Calculated properties

crystal, method, remark, "Ead, free-atom reference (negative for exothermic adsorption) [eV]"
In/Pt(111) (single adatom), GGA-PBEsol, the same calculation in r2SCAN+rVV10 missed its lab check on metal adatoms, -4.049
a single Ti adatom on bare InP(110), r²SCAN+rVV10, "this method missed its lab check on metal adatoms; the adatom is metastable, as it's lower once it enters or rearranges the surface; it lies within the top layers, so is no ordinary adatom", -3.999
a single Au adatom on Al(111) under 1.5% of biaxial compression, GGA-PBEsol, the same calculation in r2SCAN+rVV10 missed its lab check on metal adatoms, -3.717
Ag/Fe(100) (single adatom), r²SCAN+rVV10, this method missed its lab check on metal adatoms, -2.853
single B adatom on uncoated RuAl(110), r²SCAN+rVV10, not checked against measurements; the slab's magnetism may be an artefact, -6.586
individual vanadium atom adsorbed on Si(111) whose outermost atoms are each terminated by one chlorine atom, r²SCAN+rVV10, "this method missed its lab check on metal adatoms; a lower site may have been missed; the adatom is metastable, as it's lower once it enters or rearranges the surface; may depend on the cell and k-mesh", -3.047
single V adatom on the Au(111) surface, RPBE, the same calculation in r2SCAN+rVV10 missed its lab check on metal adatoms, -2.692
a single Nb adatom on Ag(111), r²SCAN+rVV10, this method missed its lab check on metal adatoms, -2.559
a single W adatom on W(110) with Cr in a quarter of its top layer, RPBE, the same calculation in r2SCAN+rVV10 missed its lab check on metal adatoms; the slab's magnetism may be an artefact; the added element's arrangement is assumed, -6.749
a single Ta adatom on Cu(111) under 3% of biaxial tension, r²SCAN+rVV10, this method missed its lab check on metal adatoms, -4.112
Al/Ir(110) (single adatom), RPBE, the same calculation in r2SCAN+rVV10 missed its lab check on metal adatoms, -4.877
single Cl adatom on uncoated GaAs(110), HSE06+D3(BJ)//r²SCAN+rVV10, not checked against measurements; the program warned about an electronic state, -2.371
"a single Pt adatom on bare WC(0001), ending in W", rev-vdW-DF2, the same calculation in r2SCAN+rVV10 missed its lab check on metal adatoms, -6.604
a single Ta adatom on monolayer MoSe2, GGA-PBEsol, "the same calculation in r2SCAN+rVV10 missed its lab check on metal adatoms; a closer site of lower spin may have been missed; the adatom is metastable, as it's lower once it enters or rearranges the surface", -2.842
Na/Rh(100) (single adatom), r²SCAN+rVV10, this method missed its lab check on metal adatoms; the program warned about an electronic state, -2.763
single Na adatom on the bare Ti termination of TiN(111), RPBE, the same calculation in r2SCAN+rVV10 missed its lab check on metal adatoms; the program warned about an electronic state; the slab's magnetism may be an artefact, -1.845